Computed values

- isolated Ti adatom at a close-packed step edge of Cu(100): DFT-PBEsol ΔE(terrace → step foot) -0.702 eV